First-principles data

At the DFT (r2SCAN) level, the Rh-Au-Bi compound RhAuBi₂ (space group P3̄m1) shows a bulk modulus of 96 GPa.
At the DFT (r2SCAN) level, Zr4Cu2S (space group C2/m) shows a bulk modulus of 125 GPa.
According to r²SCAN+U, K2SrNi(NO2)6 (space group Fm-3) has a bulk modulus of 38 GPa.
At the DFT (r2SCAN) level, BaCaRu₂O₈ (barium calcium ruthenium oxide) (space group R3̄) shows a bulk modulus of 48 GPa.